First-principles data

Compound, Case, Theory, Remark, "Formation energy (reference species: NH3(g), H2(g)) [eV]"
NH2NH* on dmbd-precovered Ru(10-15) (1.2 dmbd/nm²), "1.69 nm² cell, dmbd: 2,3-dimethylbutadiene", rev-vdW-DF2, this method missed its lab check on clean surfaces, 0.15